initially bare monoclinic HfO2(-111), then modified (O replaced by 2 Cl: 3.1 per nm²), recoil ejection of HfCl from the surface, kick along the outward normal to the group HfCl as a whole with ligands that it shared with its neighbours, which has 4 Hf-O, 1 Hf-Cl and 1 Cl-Hf bonds to the surface and whose Hf lies 2.33 Å below the highest atom, 1.31 nm² cell at 0 K, one trajectory after a recoil of 25.31 eV by r²SCAN molecular dynamics => ΔE_pot at 101.2 fs 12.95 eV, ΔE_pot at 127.43 fs 15.78 eV, ΔE_pot at 155.63 fs 15.95 eV, ΔE_pot at 195.96 fs 17.18 eV, ΔE_pot at 235.58 fs 17.17 eV, ΔE_pot at 284.21 fs 17.81 eV
initially bare TiN(100), after 5.6 exchanges per nm² of N for O, one impact of a neutral 25 eV Ar atom, at normal incidence, trajectory 1.02 Å from the outermost O and 1.35 Å from Ti lying 0.2 Å below the top, 0 K substrate, depths referenced to the uppermost host atom, positive downward, negative above it by r²SCAN molecular dynamics (remark: one trajectory, not a mean) => ΔE_pot at 38.5 fs 12.40 eV, ΔE_pot at 75.9 fs 16.68 eV, ΔE_pot at 126.4 fs 11.59 eV, ΔE_pot at 157.3 fs 8.68 eV, ΔE_pot at 171.3 fs 10.90 eV, ΔE_pot at 199.4 fs 10.49 eV